First-principles data

According to rev-vdW-DF2//r²SCAN+rVV10, initially bare α-quartz SiO2(0001), closed by siloxane bridges, after replacing 7.0 O per nm² by 2 Cl each (1.44 nm² cell) (remark: a rebuilt layer, which a real surface needn't reach) has a vacuum level shift relative to the unmodified surface, referenced to the electrostatic potential deep in the slab of 0.16 eV.
According to r²SCAN+rVV10, SiH2(NHtBu)2 adsorbed on chlorinated monoclinic HfO2(-111), with 2.3 terminal Cl and 6.9 bridging Cl per nm² (molecular adsorption, coverage 0.76 nm⁻²) has a shortest nonbonded H···Cl distance between adsorbate H and surface Cl of 2.64 Å and a maximum change in Si–H bond length upon adsorption of 0.012 Å.